gas-phase reaction NbBr5 → NbBr4 + Br / PBE0-D3(BJ) / d(Nb-Br) to the leaving ligand in the reactant: 2.469 Å / total Wiberg-Mayer bond order to the leaving ligand: 0.98 / relaxed force constant of the bond that breaks: 170 N/m / Bader fragment charge of the leaving ligand before dissociation: -0.46 e / De to unrelaxed fragments: 295 kJ mol⁻¹